Simulation summary

missing O atom with 2 F atoms added, near the boundary of amorphous HfO2 on amorphous InGaZnO4, z = 5.7 Å into amorphous HfO2, with z = 0 at interface 1 / HISS (remark: one site in one model; a lower structure may be missing; includes a wider rearrangement of the stack; not checked against measurements) / binding energy (positive if bound) relative to 2 free F atoms (charge +2 before and after): 5.97 eV / binding energy (positive if bound) relative to 2 free F atoms (Fermi level at the VBM of amorphous InGaZnO4): 5.97 eV
am-Ga2O3, Ga atom (bonded to 4 O; 3.05 Å from the defect) at an O vacancy (charge +2; the missing O was bonded to 3 Ga; nearest metals Ga at 2.1 Å, Ga at 2.1 Å, Ga at 2.2 Å, Ga at 3.1 Å and Ga at 3.1 Å) / LAK on r²SCAN geometries (remark: such values missed their lab check; a learned potential made the glass) / quadrupole coupling C_Q of ⁷¹Ga: -23.2 MHz
antiparallel bilayer GeI2 sliding from AbC AcB to AbC BaC stacking, registry given bottom first, anions in caps / r²SCAN+rVV10 (remark: this method missed its lab check) / width of a shear domain wall (Frenkel-Kontorova model): 3.19 nm
CH4 adsorbed on Ni-terminated δ-Ni2Si(100) (axes b < a < c) precovered with 7.6 CH3 per nm², 1.05 nm² cell / rev-vdW-DF2 (remark: the search may have missed a lower arrangement of the layer) / net Bader charge on the adsorbate: 0.00 e / work function change on adsorption: -0.02 eV / highest harmonic wavenumber of the adsorbate: 3059 cm-1